Formula	Space group	Functional	Remark	Formation energy referenced to the P3m1 phases of Zn₂SeTe and Hg₂SeTe [meV per atom]
Hg₃Se₄Te₄Zn₅	Cm, No. 8	PBEsol+D3(BJ)	doubtful: it includes the strain energy of another functional's geometry	8.237